DFT results

According to r2SCAN, tetragonal Sr$_2$CaAg [P4mm] has a density of electronic states g(E) within roughly 0.2 eV on either side of the Fermi level of 0.928 states/eV per atom, a Drude plasma energy ħω_p averaged over directions of 3.418 eV, an ω$_p$ (basal plane) of 3.243 eV, a bare c-axis plasma frequency ω$_p$,c of 3.746 eV, a mean ρ$_0$ × λ over crystal directions of 23.76 10⁻¹⁶ Ω m² and an ab-plane ρ × λ of 25.09 10⁻¹⁶ Ω m².

According to PET-OMat-S (machine-learned potential), hexagonal Gd2O3 [P-3m1] (-3.6% biaxial strain in the (10-10) plane, other dimensions held) has a frequency of the lowest Γ-point optical mode (negative values denote imaginary frequencies) of 107.8 cm-1.

According to r2SCAN, cubic LiTl$_2$AlF$_6$ [Fm$\bar{3}$m] has a ΔE$_f$ of -3.0 eV per atom.

According to SCAN+rVV10, trigonal TaPtS$_3$Se [P3m1] has a calculated E$_g$ of 0.0 eV.

According to r²SCAN+D3(BJ)-ATM+SOC, monoclinic LuBS$_3$ [C2/m] has a volume per atom of 17 A^3/atom.

According to HSE06, orthorhombic Rb$_2$ZnO$_2$ [Ibam] (in the unit cell of K$_2$ZnO$_2$) has a calculated minimum direct energy gap of 4.187 eV.

According to HSE06, BaMn2Sb2O [P4/mmm] (on the lattice of BaMn2As2O) has a largest atomic spin magnetic moment of 4.013 Bohr magnetons.

According to TM, B2 VRu [Pm$\bar{3}$m] (biaxial ε$_∥$ = +1.5%, (110) plane) has a density of electronic states g(E) within roughly 0.2 eV on either side of the Fermi level of 1.653 states/eV per atom, an average electron speed at the Fermi level of 2.909 10⁵ m/s, an E(ε) − E(0) of 9.002 meV/atom and an average in-plane normal stress (+ tensile, − compressive) of 5.605 GPa.

According to r2SCAN, tetragonal GaAl$_4$N$_5$ [I$\bar{4}$] has a static dielectric constant of 8.

At the PET-OMAD-S (machine-learned potential) level, Tl5Br3I2 [C2/m] shows a ΔE$_f$ of -0.8 eV per atom.

According to rMS-RPBEl, hexagonal AgHfZn$_4$ [P6/mmm] (in the unit cell of MgHfZn$_4$) has a density of electronic states g(E) within roughly 0.2 eV on either side of the Fermi level of 0.387 states/eV per atom.

At the LDA level, Al2In2P3Sb [Pmm2] shows a K$_0$ of 71 GPa.

At the PBEsol level, rhombohedral TaV$_2$MoO$_6$ [R3] (under 5 GPa) (remark: doubtful: it relaxed to a cell whose proportions differ from the given one's by over 8%) shows a frequency of the lowest Γ-point optical mode (negative values denote imaginary frequencies) of 150.7 cm-1.

At the PBEsol level, Au2In2SeS3 [Cm] shows a volume per atom of 26 A^3/atom.

According to MS-B86bl, orthorhombic BaCaPbBi [Pmmm] has a ΔE$_f$ of -0.6 eV per atom.

At the HSE06 level, monoclinic Hf$_2$ZrMoSe$_8$ [C2/m] (remark: not the ground state; doubtful: it includes the strain energy of another functional's geometry) shows a ΔE$_f$ of -1.2 eV per atom.